DFT results

amorphous SiO2 with 4.1 OH per nm², band of the antisymmetric Hf-Cl stretch of Cl bonded to Hf (one mode per cell) at the reacting site after the step O-H* + HfCl4 → O-HfCl3* + HCl, 1.5 nm² cell by r2SCAN+rVV10 (remark: one small patch, and a learned potential made the glass; the product may have lower forms) → average length of the stretching bonds 2.391 angstrom, Cartesian force constant of the bonded pair projected onto the bond axis 9.9 eV/Å²